Formula, Case, Method, Remark, Result
P-doped amorphous SiO2 (PSG) with eight Si atoms for every P atom (simulation cell Si32P4O74), "reaction P=O + HF → P(F)-OH of one molecule with one P=O bond, at one 1.45 Å bond picked as typical, with the attacked P bonded to O at 1.45, O at 1.57, O at 1.57 and O at 1.58 Å, and the double bond's O to 1 P, at the transition state", r2SCAN+rVV10, the glass is a bond-switching model, net Bader charge of the phosphorus atom under attack 3.77 e; Bader charge on the O atom of the double bond -1.42 e; q_Bader(F of the molecule) -0.78 e; AIM charge on the hydrogen atom being transferred 0.68 e
"Si28B6P4O75 glass (a borophosphosilicate with Si, B and P in the atomic proportions 14:3:2)", "reaction P-O + NH3 → P-NH2 + H-O of one molecule with one P-O bond, in the product state for a representative 1.57 Å P–O bond, attacked P coordinated by 4 O, leaving O by 1 P and 1 Si at 138° to the bond", r2SCAN+rVV10, the glass is a bond-switching model, net Bader charge of the phosphorus atom under attack 3.71 e; atoms-in-molecules (AIM) net charge of the leaving oxygen -1.51 e; q_Bader(N of the molecule) -1.69 e; AIM charge on the hydrogen atom being transferred 0.68 e